| Crystal | Case | Theory | Remark | Intrinsic coercive field from the path's steepest slope (forward) [MV/cm] | Intrinsic coercive field from the path's steepest slope (backward) [MV/cm] |
|---|---|---|---|---|---|
| polar orthorhombic (Pca21) HfO2 | (011) film at -3% biaxial strain, uniform polarization reversal with the polar and spacer layers swapping roles | DFT (LDA) | the same calculation in r2SCAN+rVV10 missed its lab check; real films switch at far lower fields | 16.2 | 16.1 |
| Sr-substituted polar orthorhombic ZrO2 with Sr on 3.12% of cation sites and 1.56% of the O sites vacant to compensate it | σ = 0, Zr31SrO63 SQS (one configuration), homogeneous P reversal through Pbcm, O anions traversing the metal planes | DFT-r2SCAN | the same calculation in r2SCAN+rVV10 missed its lab check; real films switch at far lower fields | 15.2 | 15.2 |
| wurtzite GaN with Ca on 12.5% of the cation sites and Ti on 12.5% of the cation sites | stress-free, one quasi-random Ga36Ca6Ti6N48 cell, uniform polarization reversal through the layered hexagonal structure | DFT-PBEsol | the same calculation in r2SCAN+rVV10 missed its lab check; real films switch at far lower fields | 26.8 | 26.8 |
| polar orthorhombic (Pca21) Hf0.5Zr0.5O2 | (111) film at -1% biaxial strain, one quasi-random Hf16Zr16O64 cell, uniform polarization reversal with oxygen crossing the cation planes, through Pbcm | r2SCAN+rVV10 | this method missed its lab check; real films switch at far lower fields | 15.3 | 15.4 |
| wz-Al0.83Sc0.17N with a cation-site Lu concentration of 4.17% | fully relaxed, one Al38Sc8Lu2N48 SQS, uniform switching through the layered hexagonal (P6_3/mmc) structure | DFT-PBEsol | the same calculation in r2SCAN+rVV10 missed its lab check; real films switch at far lower fields | 16.6 | 16.7 |
| In- and Ta-codoped o-ZrO2 (Pca2₁), In at 3.12% and Ta at 3.12% of the cation sublattice | σ = 0, Zr30InTaO64 SQS (one configuration), homogeneous P reversal through Pbcm, O anions traversing the metal planes | DFT-PBEsol | the same calculation in r2SCAN+rVV10 missed its lab check; real films switch at far lower fields | 14.4 | 14.4 |
| ZrO2 in the polar orthorhombic Pca2_1 structure doped with Sn at 6.25% of cation sites and containing uncompensated O vacancies at 3.12% of O sites | unstressed, a single quasi-random Zr30Sn2O62 supercell, uniform P reversal in which polar and spacer layers trade places | DFT (LDA) | the same calculation in r2SCAN+rVV10 missed its lab check; real films switch at far lower fields | 8.2 | 3.8 |
| polar orthorhombic (Pca21) HfO2 with uncompensated vacancies on 3.12% of the O sites | (111) film at -2% biaxial strain, Hf32O62 cell, uniform polarization reversal with the polar and spacer layers swapping roles | r2SCAN+rVV10 | this method missed its lab check; real films switch at far lower fields | 15.9 | 11.9 |
| wurtzite AlN with Sc on 41.7% of the cation sites | stress-free, one quasi-random Al28Sc20N48 cell, uniform polarization reversal through the layered hexagonal structure | r2SCAN+rVV10 | this method missed its lab check; probably an upper bound; real films switch at far lower fields | 7.6 | 7.8 |
| Sc- and Nb-codoped o-HfO2 (Pca2₁), Sc at 12.5% and Nb at 12.5% of the cation sublattice | unstressed, one Hf24Sc4Nb4O64 SQS, uniform polarization inversion, polar → tetragonal → reversed polar | DFT (LDA) | the same calculation in r2SCAN+rVV10 missed its lab check; real films switch at far lower fields | 16.2 | 17.6 |
| polar orthorhombic ZrO2 (space group 29) with a cation-site Ge fraction of 6.25% | (111) film, +2% biaxial strain, Zr30Ge2O64 SQS cell, homogeneous polarization switching via Pbcm with O crossing the cation planes | r2SCAN+rVV10 | this method missed its lab check; the polar phase is strongly distorted; real films switch at far lower fields | 19.3 | 16.9 |
| Ca-substituted polar orthorhombic Hf0.5Zr0.5O2 with Ca on 3.12% of cation sites and 1.56% of the O sites vacant to compensate it | (111) film, -1% biaxial strain, Zr16Hf15CaO63 SQS cell, homogeneous polarization switching with polar and spacer layers interchanged | DFT-PBEsol | the same calculation in r2SCAN+rVV10 missed its lab check; real films switch at far lower fields | 10.0 | 8.6 |
| Mg-substituted polar orthorhombic ZrO2 with Mg on 3.12% of cation sites and 1.56% of the O sites vacant to compensate it | (111) film, +1% biaxial strain, Zr31MgO63 SQS cell, homogeneous polarization switching with polar and spacer layers interchanged | DFT-PBEsol | the same calculation in r2SCAN+rVV10 missed its lab check; real films switch at far lower fields | 8.1 | 6.8 |
| Mg-substituted polar orthorhombic HfO2 with Mg on 3.12% of cation sites and 1.56% of the O sites vacant to compensate it | (001) film, 0% biaxial strain, Hf31MgO63 SQS cell, homogeneous polarization switching via Pbcm with O crossing the cation planes | DFT-PBEsol | the same calculation in r2SCAN+rVV10 missed its lab check; real films switch at far lower fields | 17.7 | 17.7 |
| polar orthorhombic HfO2 (space group 29) with a cation-site Ti fraction of 18.8% | σ = 0, Hf26Ti6O64 SQS (one configuration), homogeneous P reversal through Pbcm, O anions traversing the metal planes | DFT-PBEsol | the same calculation in r2SCAN+rVV10 missed its lab check; real films switch at far lower fields | 14.9 | 14.9 |
| Ca-substituted polar orthorhombic ZrO2 with Ca on 3.12% of cation sites and 1.56% of the O sites vacant to compensate it | (001) film, -2% biaxial strain, Zr31CaO63 SQS cell, homogeneous polarization switching with polar and spacer layers interchanged | r2SCAN+rVV10 | this method missed its lab check; real films switch at far lower fields | 8.7 | 7.2 |